HISS gives a (100) slab of MnCs2F2Cl4 [No. 139] (10.3 Å film) a calculated band gap of 2.12 eV.